Calculated properties

the P21/c monoclinic phase of HfO2 with Sr dopants on 3.12% of cation sites and W co-dopants on 3.12% (σ = 0, single SQS configuration, Hf30SrWO64) was studied in r2SCAN+rVV10, where its mean static permittivity (at fixed strain) equals 18.1, its lowest principal static permittivity (at fixed strain) equals 14.7, its middle principal static permittivity (at fixed strain) equals 19.0 and its highest principal static permittivity (at fixed strain) equals 20.7.
Sc on Ga's site next to interstitial F in wurtzite GaN (space group P63mc) (charge 0, spin 1/2, about Cs symmetry, nucleus: Sc with 1 F at 1.94 Å and 4 N at 2.04 to 2.46 Å, part of the defect, 3.12 Å from the atom with the most spin) was studied in PBEsol on HSE06 geometries (remark: not checked against measurements; this charge is never the stable one), where its quadrupole coupling eQVzz/h of ⁴⁵Sc equals -50.4 MHz.
Within DFT (r2SCAN), an O atom (bonded to 1 Ga and 2 Zn; 3.59 Å from the defect) at interstitial H (charge -1; as H on metal; nearest metals Zn at 1.7 Å, Zn at 1.8 Å, Zn at 2.8 Å, Zn at 3.3 Å and Zn at 3.4 Å) in amorphous Ga-Zn oxide (Ga:Zn = 1:5) (remark: not checked against measurements; a learned potential made the glass; usually not the lowest form at this charge; without the cell's charged background, about 0.2 eV higher per unit of positive charge; with the core hole its sign may differ) is found to have an initial-state O 1s binding-energy shift (relative to its element's mean in the defect-free film) of -0.22 eV and an initial-state O 1s binding-energy shift (relative to the same atom without the defect) of -0.12 eV.
Within RPBE on r2SCAN geometries, a lattice Te atom given an initial recoil energy in diantimony tritelluride (tetradymite structure, PKA bonded to 3 Sb, 140-atom supercell at 0 K, r2SCAN+rVV10 lattice, recoil along [0.93 -1 0.07 -0.01], 36° from the nearest bond direction, impact parameter 1.8 Å with the Sb atom 2.4 Å ahead, single trajectory at 8.29 eV recoil energy) (remark: not checked against measurements) is found to have a potential energy over the perfect crystal's (at the trajectory's highest frame) of 6.21 eV.
Within LAK on r2SCAN geometries, a Ga atom (neighbours O at 1.85, 1.91, 1.99 and 2.07 Å; nearest metal Ga at 2.63 Å; 1.87 Å from the defect) with the most spin in its sphere at an O vacancy holding one H (charge 0; as H on metal; the missing O was bonded to 3 Ga; nearest metals Ga at 1.6 Å, Ga at 1.9 Å, Ga at 2.3 Å, In at 3.3 Å and In at 3.7 Å) in amorphous ternary oxide containing indium and gallium in a mole ratio of 1 to 2 (remark: a learned potential made the glass; it may ionize in a larger cell; this form is never the stable one in HSE06) is found to have a net s spin on the atom (in its PAW sphere) of 0.095 electrons, a net p spin on the atom (in its PAW sphere) of 0.082 electrons and a net d spin on the atom (in its PAW sphere) of 0.011 electrons.
Within HSE06-D3(BJ)//r2SCAN+rVV10, the etch step (*O)3Si(OH) + HF(g) → (*O)2SiF(OH) + *OH (HF breaking the Si-O back bond) on α-quartz SiO2(10-10) with 7.6 vicinal silanols per nm² (1.31 nm² cell) is found to have a computed gap of the thin slab with its surface states (before the step) of 7.54 eV, a highest occupied level of the slab (before the step, relative to vacuum) of -9.41 eV, a lowest unoccupied level of the slab (before the step, relative to vacuum) of -1.87 eV, a computed gap of the thin slab with its surface states (at the transition state) of 7.29 eV and a computed gap of the thin slab with its surface states (with the products adsorbed) of 7.40 eV.
Within r2SCAN on PBEsol geometries, Bi solute substituting for Rh at the edge dislocation with Burgers vector 1/2⟨110⟩ in elemental rhodium (space group Fm-3m) (b = 1/2⟨110⟩, line direction ⟨112⟩, slip plane (111), defect spacing of 9.3 Å along the line) (remark: this method missed its lab check in other metals) is found to have a binding energy to the dislocation (positive if they attract) of 1.01 eV.
A C_B-C_B pair in c-boron nitride (charge 0, C2v symmetry, atom: the other of the defect's two C, with 3 N and 1 C as neighbours) was studied in HSE06 at r2SCAN's lattice, where its single-atom (Einstein) wavenumber (stiffest axis, with all other atoms held) equals 1095 cm-1.
An O atom (bonded to 3 In; 3.11 Å from the defect) at an O vacancy holding one H (charge +1; as H on metal; the missing O was bonded to 4 In; nearest metals In at 2.1 Å, In at 2.2 Å, In at 2.3 Å, In at 2.8 Å and In at 3.8 Å) in non-crystalline In–Ga–Zn oxide with [In]:[Ga]:[Zn] = 4:1:1 was studied in DFT (r2SCAN) (remark: not checked against measurements; a learned potential made the glass; without the cell's charged background, about 0.2 eV higher per unit of positive charge; with the core hole its sign may differ), where its initial-state O 1s binding-energy shift (relative to its element's mean in the defect-free film) equals -0.44 eV and its initial-state O 1s binding-energy shift (relative to the same atom without the defect) equals 0.08 eV.
Within ωB97M-V/C-PCM//B3LYP-D4, the Al–O scission reaction between H3PO4 and a water-solvated aluminum silicate cluster (Al(OH)2(H2O)-OSi(OH)3) (+3 explicit H₂O, c(etchant) = 1 mol/L, metal first coordinates the entering group, alternative to the most favorable path found) (remark: this method missed its lab check; the metal has fewer neighbors than in many solids, so may react far more easily than its film; the metal may hold too few waters; ωB97M-V's barriers on metals are below measured ones; forms with a further bridge, which can be much lower, were left out) is found to have a Gibbs energy barrier at 25 °C (largest rise from the reactants or any minimum reached first) of 45.5 kJ/mol.
Vacancy-mediated migration of rhodium in wolfram (space group Im-3m) (W-site substitutional–vacancy pair, vacancy also on the W site) was studied in optB86b-vdW on r2SCAN geometries (remark: not checked against measurements), where its migration barrier (in all three dimensions) equals 1.67 eV, its top of the highest hop in which the guest moves (above the lowest guest-vacancy pair) equals 0.96 eV and its solute-vacancy binding energy (positive if they attract) equals 0.58 eV.
Within HSE06-D3(BJ)//r2SCAN+rVV10 with a CCSD(T) cluster correction, the etch step (*Si)SiF3 + Br(g) → *Si• + SiBrF3(g) (Br• breaking the last Si-Si back bond; once the site has reacted with 2 F2) on Si(110) with a full layer of F, one on each top Si atom (1.25 nm² surface cell) (remark: this method missed its lab check on barriers; a lower path may exist; semilocal DFT tends to lower or remove radicals' barriers; without the halogen atom's spin-orbit coupling) is found to have a transition-state energy (relative to the separated reactants) of 0.67 eV.